Computed values

compound  space group  case  theory  remark  result
HfN  Fm-3m, cubic  Sc in solid solution, chemical-potential range limited by precipitation of the pure elements or by vacancies forming spontaneously, without other compounds as competing phases  RPBE on r²SCAN geometries  the same calculation in r2SCAN missed its lab check  Hf-rich equilibrium activation enthalpy of diffusion via V_Hf, with its most stable site as the zero of energy 5.13 eV; N-rich equilibrium activation enthalpy of diffusion via V_Hf, with its most stable site as the zero of energy 4.36 eV
Al4AsSb3  P-43m, cubic  P_As center, alloy with ordered site occupancies, growth conditions best suited to forming the defect, μ_P − μ_P(elemental) = -0.98 eV, μ_As − μ_As(elemental) = -0.74 eV  r²SCAN+rVV10 with HSE06 band edges  not checked against measurements  defect formation energy of the 0 charge state for EF at the valence band edge 0.20 eV; energy of defect formation with the Fermi level at the gap centre 0.20 eV
sinoite (N2OSi2)  -  Bi_Si center, charge -2, spin 1/2, about C1 symmetry, nucleus: O with 2 Si at 1.61 to 1.66 Å, 5.27 Å from the atom with the most spin  HSE  this charge is never the stable one  p-projected spin magnetization within the atom's PAW sphere 0.005 electrons
β-Si3N4(0001) surface with 6.0 NH2/nm² and 6.0 NH/nm²  -  reaction N-SiH2Cl* + H → N-SiH2* + HCl (ligand's removal by a hydrogen atom; following N-H* + SiH2Cl2 → N-SiH2Cl* + HCl; the grafted Si is bonded to one NH of the surface), in-plane supercell area 1.50 nm²  ωB97M-V//r²SCAN+rVV10 with a CCSD(T) cluster correction  not checked against measurements  E_ads of the unreacted molecule (negative = bound) -0.03 eV; reaction energy from separated reactants to separated products 0.44 eV; energy change from separated reactants to products still adsorbed on the surface 0.31 eV; E_des of the gaseous product 0.13 eV
single W adatom on the W/Ta(110) surface alloy with 25% W in the top layer  -  -  RPBE  the same calculation in r2SCAN+rVV10 missed its lab check on metal adatoms; the added element's arrangement is assumed  ΔE_ads from the free atom (negative = exothermic) -6.422 eV
HfO2 (amorphous, 6.7 surface F per nm²)  -  Cl atom (bonded to Si, and to Hf of the surface) of intact adsorbed SiCl4, θ = 0.84 nm⁻²  r²SCAN ΔSCF on r²SCAN+rVV10 geometries  its lab check passed, but had no case like this; one small patch, and a learned potential made the glass; the surface is metastable, as it has a lower form; at best metastable, as a reacted form is lower  Cl 2p3/2 binding energy (referenced to the vacuum level of the adsorbate-free surface, calibrated to one measured line) 206.67 eV
amorphous ternary oxide containing indium and zinc in a mole ratio of 1 to 2  -  In atom (bonded to 6 O; 3.71 Å from the defect) at an O vacancy with two H 4.1 and 4.2 Å away (charge 0; as two H on metals; the missing O was bonded to 4 In; the metals nearest to the vacant site are In at 2.3 Å, In at 2.6 Å, In at 2.6 Å, In at 2.8 Å and Zn at 3.0 Å)  r²SCAN  such values missed their lab check, which had only other elements; a learned potential made the glass  quadrupole coupling constant C_Q of ¹¹⁵In 98 MHz; EFG asymmetry parameter η 0.34
an adatom of Zn on free-standing monolayer 2H-WSe2  -  -  r²SCAN+rVV10  not checked against measurements  binding energy of the free neutral atom to the sheet (positive if bound) 0.18 eV
hexagonal La2O3  -  Ge_La–N_O pair, charge +1, spin 1/2, on the O site with 4 La at a mean 2.39 Å, about C1 symmetry, nucleus: La with 7 O at 2.34 to 2.88 Å and 1 N at 3.04 Å, 3.04 Å from the atom with the most spin  PBEsol on HSE06 geometries  this charge is never the stable one  N↑ − N↓ in the atom's Voronoi cell -0.005 electrons
Si dangling bond (backed by three O) with Sb in place of the Si near the interface of nitrided SiO2 on Si(001)  -  depth in a-SiO2 = 5.9 Å, relative to interface 1  HSE  one site in one model; not checked against measurements  passivation reaction energy (negative if exothermic) exchanging atoms with rhombohedral Sb and Si (Fermi level at mid-gap of Si) 1.71 eV
aqueous cleavage of the Si-N bond of Si(OSi(OH)3)(OH)2-NHSiH3 (a cluster model of nitride with silica on it) by H2F3⁻  -  with 3 extra explicit water molecules and 1 M etchant, via an associative route  r²SCAN-D4/SMD//B3LYP-D4  this method missed its lab check; ωB97M-V's Si-N barriers are far below those from measured etch rates  maximum Gibbs energy rise from the reactants or any minimum to a later transition state at 25 °C 24.7 kJ mol⁻¹; log10 of the Eyring rate constant per bond (s⁻¹) at 25 °C and 1 M etchant 8.5
NbSi2  P6222, hexagonal  Pd_i center  optB86b-vdW on r²SCAN geometries  not checked against measurements  dissolution energy of Pd, referenced to bulk Pd 2.55 eV
GaN  -  Fe_Ga–Mg_Ga pair, charge -1, spin 5/2, about Cs symmetry, nucleus: Ga with 4 N at 1.91 to 1.96 Å, 3.16 Å from the atom with the most spin, mean of 2 alike  r²SCAN on HSE06 geometries  -  e²qQ/h for ⁶⁹Ga -9.14 MHz; N↑ − N↓ in the atom's Voronoi cell 0.015 electrons
C substituting for Si, plus added H, near the SiO2/4H-SiC(11-20) interface  -  0.9 Å from interface 1, 4H-SiC side  TASK  one site in one model; a metastable level in HSE06; its depth differs with its charge; the same calculation in HSE06 missed its lab check  defect level (+1/0) above EV of 4H-SiC 1.16 eV; defect level (0/-1) above EV of 4H-SiC 1.15 eV
bare Mo(110)  -  surface Mo atom (bonded to 10 Mo, and to Zn of the adsorbate; level with the adsorbate-free surface's top heavy atom; one of 3 alike) beside intact adsorbed ZnMe2, coverage 0.89 per nm²  r²SCAN on r²SCAN+rVV10 geometries  at best metastable, as a reacted form is lower  Mo Bader charge (ground state) -0.02 e; atoms-in-molecules (AIM) charge on Mo with the core vacancy present and its charge counted -0.46 e; range (max − min) of Mo 3d5/2 shifts over like atoms in the initial-state approximation 0.09 eV
the reaction Ni(tmeda)* → Ni* + tmeda* on Si-terminated NiSi2(111) precovered with 5.2 Cl per nm²  -  1.15 nm² cell, tmeda: tetramethylethylenediamine  optB88-vdW//rev-vdW-DF2  the same calculation in rev-vdW-DF2 missed its lab check on clean surfaces' barriers  barrier height from the adsorbed reactant to the transition state 0.82 eV; reverse barrier referenced to the products adsorbed separately 0.69 eV; difference in gas-referenced transition-state energy between the covered and clean surfaces (covered − clean) 0.11 eV
Ni(PF3)4 adsorbate on the NiSi(111) slab with mixed Ni–Si termination and a pre-existing Ni adlayer of 7.8 atoms/nm²  -  slab cell with a surface area of 1.54 nm²  rev-vdW-DF2  an adsorbed state may be short-lived  net Bader charge of the adsorbate -0.43 e; ΔΦ_ads 0.34 eV; highest harmonic vibrational frequency of the adsorbate 858 cm^-1
Ga2O3 in the amorphous phase  -  O atom (bonded to 4 Ga; 3.48 Å from the defect) at interstitial H (charge -1; as H on metal; nearest metals Ga at 1.6 Å, Ga at 2.8 Å, Ga at 2.9 Å, Ga at 3.0 Å and Ga at 3.2 Å)  HSE06 on r²SCAN geometries  such values missed their lab check; a learned potential made the glass; usually not the lowest form at this charge; the sign means little, as η is near 1  ¹⁷O quadrupolar coupling constant C_Q -2.83 MHz
amorphous ternary oxide containing indium and zinc in a mole ratio of 1 to 5  -  O atom (bonded to 2 In and 2 Zn at 1.98 to 2.23 Å), no defects, quench #3  r²SCAN  such values missed their lab check; a learned potential made the glass  ¹⁷O quadrupolar coupling constant C_Q 2.43 MHz; EFG asymmetry parameter η 0.58
clean Ru(0001)  -  Zn atom (bonded to 2 C, and to 2 Ru of the surface) of intact adsorbed ZnMe2, θ = 0.99 nm⁻²  PBEsol ΔSCF on r²SCAN+rVV10 geometries  not checked against measurements; at best metastable, as a reacted form is lower  core-level Zn 2p3/2 binding-energy shift (relative to Zn bonded to 2 C in gaseous ZnMe2, after adding the adsorbate-free surface's work function) -2.09 eV
α-cristobalite SiO2(101) with 4.9 single silanols per nm²  -  band of the symmetric Si-C stretch of CH3 bonded to Si (one mode per cell) at the reacting site after the step O-H* + SiMe3(NEt2) → O-SiMe2(NEt2)* + CH4, 1.6 nm² cell  r²SCAN+rVV10  the product may have lower forms; less sure, as it couples to atoms that were held  portion of the band attributable to the stated motion 37 %
transformation of S(O)2(OH)(OOH) plus SiH(OH)2(GeH3) into H2SO4 plus SiH(OH)2(OGeH3) under aqueous conditions  -  undissociated species, c = 1 mol/L, pure H2O as implicit solvent only  PBE0-D3(BJ)/SMD//B3LYP-D4  checked against only a few measurements  ΔG_rxn at 25 °C -475.6 kJ mol⁻¹
Si dangling bond (backed by three N) with the Si replaced by Al, near the interface of Si3N4 on the polar faces of GaN  -  amorphous Si3N4 on GaN(000-1) (N face), interface no. 2, 1.0 Å from the interface into the Si3N4  r²SCAN  one site in one model; not checked against measurements  passivation reaction energy (negative if exothermic) exchanging atoms with fcc Al and Si (Fermi level at mid-gap of GaN) -0.71 eV
Hf on Si's site near the interface of monoclinic HfO2(001) on amorphous SiO2  -  1.6 Å into the amorphous SiO2 from interface 2, at a site bonded to 4 O, Fermi level at the VBM of monoclinic HfO2, against hcp Hf and Si  HSE  one site in one model; includes a wider rearrangement of the stack; its depth differs with its charge; a hybrid's energy for a metal is a doubtful reference; not checked against measurements  defect formation energy in charge state +1 0.31 eV
amorphous phase of Ta72Si18C10  -  melt-and-quench structure, atoms held fixed  PBEsol + Kubo-Greenwood  the same calculation in r2SCAN missed its lab check on glasses; a learned potential made the glass  residual electrical resistivity ρ_res 171 μΩ-cm
alpha-Al2O3  R-3c, rhombohedral  Ga_Al–Cu_i pair, charge +2, spin 1/2, about C1 symmetry, nucleus: O with 4 Al at 1.90 to 2.10 Å and 1 Cu at 2.00 Å, 2.0 Å from the atom with the most spin  HSE  -  a_iso(¹⁷O) -16.9 MHz; anisotropic ¹⁷O hyperfine coupling constant b (A∥ = a + 2b) -8.55 MHz; ¹⁷O nuclear quadrupole coupling e²Qq/h 1.95 MHz; EFG asymmetry parameter η 0.38; N↑ − N↓ in the atom's Voronoi cell 0.040 electrons; s contribution to the site's PAW-sphere spin magnetisation 0.002 electrons
second transition state in the aqueous cleavage of the Si-Si bond of Si(SiH3)2F-SiH3 (a cluster model of silicon) by HF with H3O⁺  -  3 further explicit waters, etchant at 1 mol/L, its parts already together, associative path; at this point: Si-Si breaks and 3 H transfers  ωB97M-V/SMD//B3LYP-D4  -  partial charge on the central Si from IAO population analysis 1.13 e; partial charge on the leaving silicon from intrinsic atomic orbital analysis -0.20 e
the reaction Rh(acac)(cod)* → Rh(cyclo[CH2CH2CHCHCH2CHCHCH])(acac)* + H* on Rh(211) precovered with 7.9 O per nm²  -  1.78 nm² cell, acac: acetylacetonate, cod: 1,5-cyclooctadiene  RPBE//rev-vdW-DF2  the barrier may be too high, as the path starts above the reactants' lowest state; the surface itself rearranges; any barrier to entering the layer is left out  transition-state energy relative to the gas-phase reactant 1.84 eV
dissociation of adsorbed MoOCl into adsorbed MoO and Cl on Mo/Si-terminated tetragonal MoSi2(110)  -  -  optB88-vdW//rev-vdW-DF2  the same calculation in rev-vdW-DF2 missed its lab check  barrier height from the adsorbed reactant to the transition state 1.82 eV
4H-SiC  P63mc  Al on Si's site next to interstitial F, in its lowest form at each charge  DD-r²SCAN  not checked against measurements  relaxation volume in charge state 0 12.6 Å3; slope of the defect formation energy versus biaxial strain in the (001) plane (tensile positive) for charge state 0 -188 meV/%; strain derivative of the defect formation energy for uniaxial stress along [100] (tensile strain positive), charge state 0, minimum over defect orientations -77 meV/%; strain derivative of the defect formation energy for uniaxial stress along [100] (tensile strain positive), charge state 0, maximum over defect orientations -71 meV/%
the first intermediate in the aqueous cleavage of the Ti-N bond of TiF3-NHTi(OH)3 (a cluster model of the oxidised surface of a nitride of Ti) by HF with H3O⁺  -  3 further explicit waters, etchant at 1 mol/L, its parts already together, a path on which the metal first binds the new group; at this point: with the bond whole and a new group other than water on the metal  B3LYP-D4/C-PCM  -  length of the Ti–N bond to the leaving group 2.170 Å; new Ti–O bond length 1.784 Å; angle between the newly formed bond and the leaving-group bond 95 deg
protonolysis reaction ZrF4 + HN(CH3)2 → Zr(N(CH3)2)F3 + HF in the gas phase  -  -  PW6B95-D3(BJ)//ωB97X-D3(BJ)  the same calculation in ωB97M-V missed its lab check on activation energies; the saddle lies below the separated products  activation enthalpy at 298 K relative to the separated reactants on the singlet surface 75.1 kJ mol⁻¹